Simulation summary

Formula  Space group  Theory  net magnetic moment μ [Bohr magnetons per atom]
Zn2Co4Rb2O7  P4_2/mnm, #136  r2SCAN meta-GGA  0.00